Simulation summary

According to LAK, Al4Zn21Mg19Si40P84 in C2 has a formation energy from the elements of -0.48 eV atom⁻¹.

Measurements on YF3 (Pnma) find a refractive index of 1.46 (at 2500 nm). According to r²SCAN with independent particles and HSE06's gap, at long wavelengths, orthorhombic yttrium fluoride (gap: HSE06, wavelength: 589, thickness: 500) has an index of refraction n(λ → ∞) at the independent-particle level of 1.56 and a static birefringence Δn (IPA) of 0.035.

According to r²SCANh, Al2BaC2 in P-3m1 has a total magnetic moment per atom of 0.00 μ_B/atom.

According to HSE, Ti16Ge8O47Se in P1 (spin polarization neglected) has a theoretical density of 2.57 g cm⁻³.

When BN (hexagonal, P63/mmc) is measured, the formation enthalpy is -60.7 kcal/mol (298 K, combustion calorimetry). According to HSE, boron nitride (BN) in P63mc has a formation energy from the elements of -1.29 eV atom⁻¹.

According to HSE, Be3PON3 in Cmc21 has a calculated bandgap of 7.00 eV.

According to r²SCAN, Ga15V48BC16 in Fmm2 has a K0 of 200 GPa.

At the r²SCAN, against HSE06's band edges level, a Cl interstitial defect in Al3GaO6 in R3 shows a defect donor level below the conduction band edge of 3.40 eV, an EA − EV of 3.43 eV and a depth of the defect's deepest level from the nearer band edge of 3.40 eV.

According to r²SCAN, VNb2C2 in C2/m has a formation energy from the elements of -0.61 eV atom⁻¹.

According to r²SCAN, Hf2In16Sc3Rb17O40 in Pm has a formation energy from the elements of -2.05 eV atom⁻¹.

According to r²SCAN+rVV10, Ra9Hg2Se9 in I4/mmm has a theoretical density of 6.89 g cm⁻³, an energy relative to competing phases of 36 meV per atom and a cohesive energy Ec of 4.03 eV atom⁻¹.

According to r²SCAN, V3LiO4 in Cmmm has a shear modulus of 100 GPa and an elastic modulus of 252 GPa.

At the r²SCAN level, YNiGa in Pnma shows a K0 of 99 GPa.

According to r²SCAN+rVV10, KPtBi in I4/mmm has a shear modulus of 7 GPa and an elastic modulus of 18 GPa.

At the r²SCAN+rVV10 level, the (01-12) surface plane of aluminum sulfide (Al2S3) in R3m (remark: perhaps lowered by a distortion) shows a surface energy γ of 0.78 J m-2.

At the HSE level, CrAg5F8 in Pnnm shows a calculated bandgap of 2.35 eV.

At the r²SCANh level, Hg2Hf3N2 in R-3m shows a calculated bandgap of 0.00 eV.

According to an optimally tuned hybrid with spin-orbit coupling, ZrHf3O8 in P1 has a calculated bandgap of 6.18 eV.

According to r²SCAN, a neutral W vacancy in Y5TaWO12 in P-1 (W-rich) has a defect formation energy of 1.12 eV.

According to r²SCAN, dinickel germanide (Ni2Ge) in P-62m has a total magnetic moment per atom of 0.00 μ_B/atom.

According to r²SCAN+rVV10, the (100) surface plane of WVTi2 in Fm-3m has a surface energy γ of 2.64 J m-2.

At the r²SCAN level, Zn3N2 in R-3m shows a volume per atom of 12.9 Å³ per atom.

According to r²SCAN, antifluorite potassium oxide in Fm-3m has a total magnetic moment per atom of 0.00 μ_B/atom.

According to r²SCAN, Sn4AuRh in P4/mmm has a formation energy from the elements of -0.23 eV atom⁻¹.